According to PBEsol, orthorhombic AgAu [Pmma, #51] (m/n superlattice, m = 1, n = 1) has an average DOS within approximately ±0.4 eV of the Fermi level of 0.287 states/eV per atom, a Voigt–Reuss–Hill shear modulus of 36.01 GPa, an aggregate Young's modulus Y (VRH) of 99.79 GPa, a Poisson's ratio (Hill) of 0.386, an aggregate compressional wave velocity VP of 3.583 km s⁻¹ and a polycrystalline transverse sound velocity of 1.546 km s⁻¹.

According to PBEsol+DMFT, tetragonal Mn2FeIr2CoAlGa [P-4m2, #115] (m/n superlattice, m = 2, n = 2) has a largest screened d-shell local moment in the paramagnetic phase of 3.450 μB and a largest instantaneous d-electron local moment of 3.640 μB.

At the EAM (force field) level, monoclinic CoPt3Al2 [Cm, #8] (remark: doubtful: it relaxed to a cell whose proportions differ from the given one's by over 8%) shows a Debye temperature ΘD from the average sound velocity of 296.8 K.

According to HSE06+D3(BJ), In2AlGaSe6 [R3m] (2 + 2 superlattice) (remark: doubtful: differences from other cells or methods may come from unequal k-meshes, smearings or other settings) has a calculated band-gap energy of 1.41 eV.